Simulation summary

According to VASP (PBEsol with hybrid band edges), 10^18.8 cm⁻³ Na-doped CuGaSe2 from growth at 650 °C, Cu share 1 and anion share 1 has an acceptor energy level of 0.0408 eV, a log₁₀(compensating charge density/cm⁻³) of 19.93 and a supersaturation expressed as a chemical potential difference of -0.0595 eV.
At the r²SCAN level, the (0001) surface of Mg2NbGa2B4 (P-3m1) shows an E_surf of 1.00 J/m^2.
According to r²SCAN, Co2HfSi (Fm-3m) has a volume per atom of 13.0 Å^3/atom.
According to HSE06 defect energies with mass action, WS2 doped to 10^20.45 cm⁻³ with niobium and grown at 1100 °C with the anion chemical potential a fraction 0.9 of the way from the anion-poor to the anion-rich limit (remark: in holes, at the solubility limit) has a doping limit in cm⁻³ (log10) of 20.69.